| Compound | Space group | Case | Functional | Result |
|---|---|---|---|---|
| hafnium tantalum nitride (HfTa2N) | P4/nmm, tetragonal | - | DFT-PBEsol | lowest q = 0 optical phonon frequency ν_opt (minus sign if imaginary) 71.15 1/cm; 300 K lattice-scattering resistivity in the basal plane 24.95 μΩ-cm; 300 K lattice-scattering resistivity along c 44.89 μΩ-cm; EPC constant λ 0.525; 300 K electron mean free path 4.220 nm |
| potassium aluminum sulfide (KAlS2) | R-3m, rhombohedral | - | WC | lowest q = 0 optical phonon frequency ν_opt (minus sign if imaginary) 116.6 1/cm |
| Sc-Zr-Ru-Co compound ScZrRuCo | F-43m, cubic | fixed ScZrRuIr cell | DFT-PBEsol | lowest q = 0 optical phonon frequency ν_opt (minus sign if imaginary) 157.0 1/cm |
| Cd4SSe2Te | P2/m, monoclinic | - | DFT-r2SCAN | lowest q = 0 optical phonon frequency ν_opt (minus sign if imaginary) -56.57 1/cm |